Calculated properties

We ran r2SCAN+D4 on Se-site P (site 3 of 5) in trigonal Ga7InSe5Te3 (space group P3m1) (site fraction 1/15) and found that its substitution energy is 1.42 eV.
When Si-site Sb in trigonal InS3Si (space group P-31m) (site fraction 1/6) is calculated with TM (remark: doubtful: it includes the strain energy of another functional's geometry), the substitution energy is 2.26 eV.
When Ag-site Y in L1₂-ordered AgPt3 (site fraction 1/8) is calculated with rMS-RPBEl (remark: doubtful: it includes the strain energy of another functional's geometry), the substitution energy is -3.67 eV.
We ran HSE06 hybrid DFT on Ga-site Hg (site 3 of 3) in monoclinic Cu6Ga6Y (space group C2/m) (site fraction 1/12) and found that its substitution energy is 0.72 eV.
We ran HSE06 hybrid DFT on Se-site Sb in hexagonal sodium diselenide (space group P63/mmc) (site fraction 1/16) (remark: doubtful: it includes the strain energy of another functional's geometry) and found that its substitution energy is 1.95 eV.
We ran vdW-DF on P-site N in trigonal As2In6PSb3 (space group P3m1) (site fraction 1/4) (remark: doubtful: it includes the strain energy of another functional's geometry) and found that its substitution energy is 1.87 eV.
When Zr-site Ce in rocksalt zirconium nitride (space group Fm-3m) (site fraction 1/16) is calculated with DFT (PBEsol), the substitution energy is 0.99 eV.
We ran r2SCAN+SOC on W-site Bi (site 1 of 3) in monoclinic MoTa3W3 (space group Cm) (site fraction 1/12) (remark: doubtful: it includes the strain energy of another functional's geometry) and found that its substitution energy is 3.20 eV.
We ran DFT (PBEsol) on Y-site Zr in tetragonal In9LaY2 (space group P4/mmm) (site fraction 1/4) and found that its substitution energy is 0.89 eV.
When Mn-site Cu in monoclinic MnNa2S4Ti (space group P2/m) (site fraction 1/4) is calculated with r2SCAN meta-GGA, the substitution energy is 2.18 eV.
We ran r2SCAN+SOC on Se-site I (site 4 of 7) in trigonal NbSe7TeW3 (space group P3m1) (site fraction 1/21) (remark: doubtful: it includes the strain energy of another functional's geometry) and found that its substitution energy is 0.37 eV.
We ran r2SCAN meta-GGA on Sn substituting for W in hP12-WB2 (space group P63/mmc) (1 in 16) and found that its substitution energy is 5.58 eV.